amorphous ternary oxide containing gallium and zinc in a mole ratio of 5 to 1, Ga atom (bonded to 5 O; 2.11 Å from the defect) at an O vacancy holding one H (charge +1; as H on metal; the missing O was bonded to 3 Ga and 1 Zn; nearest metals Ga at 1.7 Å, Ga at 2.1 Å, Ga at 2.3 Å, Zn at 2.8 Å and Ga at 3.5 Å) / LAK on r²SCAN geometries (remark: such values missed their lab check; a learned potential made the glass) / C_Q (e²qQ/h) of ⁷¹Ga 21.3 MHz
amorphous ternary oxide containing indium and gallium in a mole ratio of 1 to 5, Ga atom (bonded to 4 O; 3.49 Å from the defect) at interstitial H (charge -1; as a hydroxyl; nearest metals Ga at 2.4 Å, In at 2.6 Å, Ga at 2.6 Å, Ga at 2.9 Å and In at 3.2 Å) / LAK on r²SCAN geometries (remark: such values missed their lab check; a learned potential made the glass; metals trap two of the electrons, and in HSE06 such forms are almost never as stable as charge +1; includes a lasting rearrangement of the glass; the sign means little, as η is near 1) / C_Q (e²qQ/h) of ⁷¹Ga 11.9 MHz